Computed values

Hf4FePt (P4/mcc) by BLYP => density of states within about 0.4 eV of the Fermi energy 1.054 states/eV per atom
YRu2Ga2B (P4/mmm), neutral Ga vacancy, 24-atom cell by DFT-HSE06 => density of states within about 0.4 eV of the Fermi energy 0.311 states/eV per atom
MnFePd2Ni4 (Pm), Pt substituting for Pd (site 2 of 4), 12.5% Pt by DFT-PBEsol => density of states within about 0.4 eV of the Fermi energy 0.826 states/eV per atom, spin polarization near E_F -22.28 %, total spin magnetic moment of the cell 38.6 Bohr magnetons, maximum site-projected spin moment 3.571 Bohr magnetons
Ti2Co3Ni (R-3m, No. 166), molybdenum-for-titanium substitution (Mo_Ti), sublattice concentration 1/8 by MVS (remark: doubtful: the cells may be in different spin or electronic states, so their differences needn't come from the stated change) => density of states within about 0.4 eV of the Fermi energy 1.080 states/eV per atom
IrIn8O8 (I4/mmm, No. 139) by DFT-r2SCAN => density of states within about 0.4 eV of the Fermi energy 0.263 states/eV per atom, spin polarization near E_F -25.96 %, maximum site-projected spin moment 0.047 Bohr magnetons
fluorite-type PtIn2, molybdenum-for-platinum substitution (Mo_Pt), sublattice concentration 1/8 by DFT-r2SCAN (remark: doubtful) => density of states within about 0.4 eV of the Fermi energy 0.405 states/eV per atom
YIrSn (Pnma, No. 62), platinum-for-iridium substitution (Pt_Ir), sublattice concentration 1/8 by DFT-PBEsol => density of states within about 0.4 eV of the Fermi energy 0.556 states/eV per atom
Sr2AuAl7 (P4mm, No. 99) by AM05 => density of states within about 0.4 eV of the Fermi energy 0.310 states/eV per atom
Mg4Rh2AuCu (R-3m, No. 166), cadmium-for-magnesium substitution (Cd_Mg) (14-fold site), sublattice concentration 1/16 by DFT-PBEsol => density of states within about 0.4 eV of the Fermi energy 0.383 states/eV per atom
Sc5Ir3 (P63/mcm), neutral Sc-on-Ir antisite, 32-atom cell by MS-B86bl => density of states within about 0.4 eV of the Fermi energy 0.861 states/eV per atom
cryolite-type Na3NiF6, chlorine-for-fluorine substitution (Cl_F) (site 2 of 3), sublattice concentration 1/24 by DFT-PBEsol => density of states within about 0.4 eV of the Fermi energy 0.247 states/eV per atom, spin polarization near E_F 89.29 %, total spin magnetic moment of the cell 4 Bohr magnetons, maximum site-projected spin moment 0.819 Bohr magnetons
La4PSeS2 (I-4m2, No. 119) by DFT (LDA) => density of states within about 0.4 eV of the Fermi energy 0.428 states/eV per atom
V (Im-3m, No. 229), substitutional antimony atom (Sb_V), sublattice concentration 1/32 by DFT-HSE06 => density of states within about 0.4 eV of the Fermi energy 1.068 states/eV per atom
ZrWN2 (P-6, No. 174), hafnium-for-zirconium substitution (Hf_Zr) (3-fold site), doped with 16.7% hafnium by DFT-PBEsol => density of states within about 0.4 eV of the Fermi energy 0.164 states/eV per atom
InNiSn (F-43m, No. 216) by SCAN => density of states within about 0.4 eV of the Fermi energy 0.359 states/eV per atom
Mg4AuCu (I422, No. 97), silver-for-copper substitution (Ag_Cu), sublattice concentration 1/4 by DFT (LDA) => density of states within about 0.4 eV of the Fermi energy 0.360 states/eV per atom
Mg5IrPt4 (P4/mmm, No. 123) by optB88-vdW (remark: doubtful) => density of states within about 0.4 eV of the Fermi energy 0.350 states/eV per atom
Rh3Te8 (R-3, No. 148) by DFT-PBEsol => density of states within about 0.4 eV of the Fermi energy 0.349 states/eV per atom
Sr5Al5Sn (P-6m2, No. 187), neutral aluminum monovacancy (V_Al) (6-fold site), 44-atom host supercell by HSE12s => density of states within about 0.4 eV of the Fermi energy 0.289 states/eV per atom
SrLa2AlO (P4/mmm, No. 123), neutral lanthanum monovacancy (V_La), 30-atom host supercell by DFT-HSE06 => density of states within about 0.4 eV of the Fermi energy 0.374 states/eV per atom
La4Ni3Sb8 (P-4m2, No. 115), bismuth-for-antimony substitution (Bi_Sb) (site 3 of 4), doped with 12.5% bismuth by DFT-r2SCAN => density of states within about 0.4 eV of the Fermi energy 0.537 states/eV per atom
VTaCSe2, bromine-for-selenium substitution (Br_Se) (next to 3 Ta) in a sheet, doped with 12.5% bromine by DFT-PBEsol => density of states within about 0.4 eV of the Fermi energy 0.290 states/eV per atom
Ca2Pd3AgAs4 (P-4m2, No. 115) by SG4 => density of states within about 0.4 eV of the Fermi energy 0.349 states/eV per atom
IrCo3Si2 (Pmc21, No. 26), neutral silicon-on-cobalt antisite (Si_Co) (next to 4 Co, 4 Ir and 5 Si), 24-atom host supercell by DFT-PBEsol => density of states within about 0.4 eV of the Fermi energy 0.709 states/eV per atom, spin polarization near E_F -14.98 %, total spin magnetic moment of the cell 3.884 Bohr magnetons, maximum site-projected spin moment 0.963 Bohr magnetons
ordered Hf0.5Ti1.5AlC (P3m1, No. 156) by rev-vdW-DF2 => density of states within about 0.4 eV of the Fermi energy 0.389 states/eV per atom
AlB2-type ZrB2, aluminum-for-boron substitution (Al_B), sublattice concentration 1/16 by DFT-r2SCAN => density of states within about 0.4 eV of the Fermi energy 0.106 states/eV per atom
In2AlPAs2 (P-3m1, No. 164), neutral arsenic monovacancy (V_As), 24-atom host supercell by DFT-r2SCAN => density of states within about 0.4 eV of the Fermi energy 0.288 states/eV per atom
Ti2AlC MAX phase (P63/mmc, No. 194), zinc-for-titanium substitution (Zn_Ti), sublattice concentration 1/16 by DFT-r2SCAN => density of states within about 0.4 eV of the Fermi energy 0.433 states/eV per atom
Ti5Sn3O (P63/mcm, No. 193) by DFT-r2SCAN => density of states within about 0.4 eV of the Fermi energy 0.654 states/eV per atom
4Hb-TaSe2 by HISS => density of states within about 0.4 eV of the Fermi energy 0.442 states/eV per atom
Rh2NiGa3 (P4/mmm) by DFT (LDA) => density of states within about 0.4 eV of the Fermi energy 0.465 states/eV per atom
Ti3Zn2O (P4132, No. 213), gallium-for-zinc substitution (Ga_Zn), sublattice concentration 1/8 by DFT-PBEsol => density of states within about 0.4 eV of the Fermi energy 0.780 states/eV per atom